compound, space group, system, theory, remark, result
"InGaZnO₄ (amorphous, low density, 5.24 g/cm³)", -, "O atom (neighbours Ga at 1.86 Å (which has 4 O), Zn at 1.99 Å (5 O), Zn at 2.06 Å (5 O), In at 2.34 Å (6 O)), undefected host, quenched structure no. 5", r2SCAN ΔSCF, not checked against measurements; a learned potential made the glass, O 1s core-level shift (CLS) from the mean O binding energy in the pristine film 0.05 eV
non-crystalline Al₂O₃ layer over a non-crystalline InGaZnO₄ underlayer, -, O atom (bonded to 1 Ga at 1.85 Å and 2 Zn at 1.90 to 1.95 Å; 4.6 Å from the defect's centre; 1.7 Å into the amorphous InGaZnO4 from the interface) at an O vacancy with added N (charge -1; 2.5 Å into the amorphous InGaZnO4 from the interface) in a stack, r2SCAN ΔSCF on HSE06 geometries, atoms' shifts narrowly missed their lab check; one small model of the interface; includes a wider rearrangement of the stack, XPS binding-energy shift of O 1s from the same atom's defect-free value -0.32 eV
Al2O3 on Si(001), -, O atom (bonded to 2 Al at 1.69 to 1.71 Å with an angle of 121°; 2.5 Å into the amorphous Al2O3 from the interface) in a stack, r2SCAN ΔSCF on HSE06 geometries, atoms' shifts narrowly missed their lab check; one small model of the interface, oxygen 1s binding energy minus its average over the interior of the amorphous Al₂O₃ layer -1.16 eV
SiO2 on Si3N4, -, O atom (bonded to 2 Si at 1.61 to 1.63 Å with an angle of 144°; 5.6 Å into the amorphous SiO2 from the interface) in a stack, PBEsol ΔSCF on HSE06 geometries, atoms' shifts narrowly missed their lab check; one small model of the interface, oxygen 1s binding energy minus its average over the interior of the amorphous SiO₂ layer -0.03 eV; initial-state O 1s CLS (vs. a-SiO₂ interior average) 0.03 eV; O 1s binding-energy shift due to final-state effects (reference: average line inside the amorphous SiO₂ film) -0.06 eV
non-crystalline ZrO₂ layer over a non-crystalline Al₂O₃ underlayer, -, O atom (bonded to 1 Al at 1.82 Å and 2 Zr at 2.05 to 2.18 Å; 1.7 Å from the defect's centre; 1.3 Å into the amorphous ZrO2 from the interface) at an O vacancy (charge +1; spin moment 1 μB; 1.7 Å into the amorphous ZrO2 from the interface) in a stack, HSE06 ΔSCF, atoms' shifts narrowly missed their lab check; one small model of the interface; the mean of any spin-split line; includes a wider rearrangement of the stack; the carrier is trapped on other atoms nearby, XPS binding-energy shift of O 1s from the same atom's defect-free value -0.26 eV
amorphous In-Ga-Zn oxide (In:Ga:Zn = 4:1:1), -, "O atom (neighbours Ga at 1.83 Å (which has 5 O), In at 2.09 Å (6 O), In at 2.18 Å (5 O)), defect-free, quenched sample 3", HSE06 ΔSCF on r2SCAN geometries, not checked against measurements; a learned potential made the glass, O 1s core-level shift (CLS) from the mean O binding energy in the pristine film -0.29 eV
SiO₂/4H-SiC structure with polar interfaces, -, O atom (bonded to 1 H at 0.96 Å and 1 Si at 1.60 Å with an angle of 120°; 3.3 Å into the amorphous SiO2 from the interface at the Si face (0001) of 4H-SiC) in a stack, HSE06 ΔSCF, atoms' shifts narrowly missed their lab check; one small model of the interface, oxygen 1s binding energy minus its average over the interior of the amorphous SiO₂ layer -0.44 eV
bare (101) surface of anatase TiO₂, -, "O atom (in ClMoO2; bonded to Mo) of the adsorbed product of the step MoO2Cl2 → MoO2Cl* + Cl*, θ = 0.86 nm⁻²", r2SCAN ΔSCF on r2SCAN+rVV10 geometries, not checked against measurements; the product may have lower forms, "O 1s XPS chemical shift referenced to the O atom bonded to Mo in the free MoO₂Cl₂ molecule -1.59 eV; O 1s BE shift, initial-state part (reference: O bonded to Mo in gas-phase MoO₂Cl₂) -0.06 eV; final-state relaxation contribution to the O 1s chemical shift from oxygen bonded to molybdenum in the free MoO₂Cl₂ molecule -1.53 eV"
zinc-blende GaAs, F-43m, "O on As's site next to Si on Ga's site, charge +2, atom: O with 1 Si at 1.63 Å and 1 Ga at 1.99 Å, part of the defect", HSE06 ΔSCF on r2SCAN geometries, such values missed their lab check; one k-point can split like atoms by about 0.3 eV, O 1s core-level binding energy shift relative to substitutional O on the As site in charge state +1 0.29 eV
SiO₂ on fully relaxed (001) Si₀.₇₅Ge₀.₂₅, -, O atom (bonded to 2 Si at 1.61 Å with an angle of 164°; 5.8 Å into the amorphous SiO2 from the interface) in a stack, PBEsol ΔSCF on HSE06 geometries, atoms' shifts narrowly missed their lab check; one small model of the interface; the alloy is an ordered stand-in, oxygen 1s binding energy minus its average over the interior of the amorphous SiO₂ layer -0.07 eV; initial-state O 1s CLS (vs. a-SiO₂ interior average) -0.02 eV; O 1s binding-energy shift due to final-state effects (reference: average line inside the amorphous SiO₂ film) -0.05 eV
rutile SnO₂, P4₂/mnm, "Cd-on-Sn substitution, charge -2, atom: O with 2 Sn at 1.97 to 1.99 Å and 1 Cd at 2.24 Å, 2.2 Å from the defect", r2SCAN ΔSCF, such values missed their lab check, "O 1s core-electron binding energy shift (ΔCEBE) relative to the pristine lattice -1.57 eV; initial-state component of the oxygen 1s XPS chemical shift, referenced to the defect-free host -1.62 eV; ΔEB(O 1s) due to final-state effects (vs. the pristine host) 0.05 eV"
am-SiO₂ with a surface concentration of 4.1 Si-CH₃ moieties per nm², -, "O atom (in O2; bonded to O, and to Si of the surface) of reacted O2 (turned into CH3O2 (with CH3 from the slab, on Si)), θ = 0.69 nm⁻²", HSE06 ΔSCF on r2SCAN+rVV10 geometries, "not checked against measurements; one small patch, and a learned potential made the glass; other products may be lower", EB(O 1s) − EB(O 1s of O bonded to 2 H in gas-phase H₂O) -1.53 eV
amorphous Al₂O₃ layer between (001)-oriented TaN electrodes with an additional 4.8 oxygen atoms per square nanometre, -, O atom (bonded to 3 Al at 1.74 to 1.84 Å; 4.3 Å into the amorphous Al2O3 from the electrode's outer plane) in a stack, r2SCAN ΔSCF, "atoms' shifts narrowly missed their lab check; one small model of the interface; the stack has a lower, rebuilt form; the shift's zero is unsure by a few tenths of an eV", O 1s binding energy shift relative to the average in amorphous Al₂O₃ at 3 to 5.5 Å from the metal -0.64 eV
a-Al₂O₃/bixbyite In₂O₃(001), -, O atom (bonded to 2 Al at 1.77 to 1.79 Å and 2 In at 2.23 to 2.46 Å; 4.4 Å from the defect's centre; at the interface) at an O vacancy (charge +2; 1.2 Å into the amorphous Al2O3 from the interface) in a stack, PBEsol ΔSCF on HSE06 geometries, atoms' shifts narrowly missed their lab check; one small model of the interface; not converged with the cell's size, XPS binding-energy shift of O 1s from the same atom's defect-free value 1.58 eV; contribution of initial-state effects to the oxygen 1s XPS shift compared with the same atom without the defect 1.36 eV
amorphous Al₂O₃ on (-201) β-Ga₂O₃, -, O atom (bonded to 3 Ga at 1.83 to 1.95 Å; 6.0 Å into the β-Ga2O3 from the interface) in a stack, HSE06 ΔSCF, atoms' shifts narrowly missed their lab check; one small model of the interface; the glass has partly ordered, O 1s core-level shift relative to the mean binding energy inside the β-Ga₂O₃ -0.11 eV
beta-Ga₂O₃, C2/m, "H–H defect pair (Hᵢ–Hᵢ), charge 0, atom: O with 3 Ga at 1.83 to 1.94 Å, 1.9 Å from the defect", HSE06 ΔSCF on r2SCAN geometries, such values missed their lab check, O 1s binding energy shift with respect to the corresponding site in the pristine bulk -0.11 eV; O 1s core-level binding energy shift relative to the average over O sites in the perfect crystal -0.34 eV